First-principles data

Within LDA, a neutral Cd vacancy (next to 2 S and 2 Se) in Cd2Zn2S3Se (Pmm2) (32-atom cell, from the pure elements) is found to have a formation energy of 3.2 eV.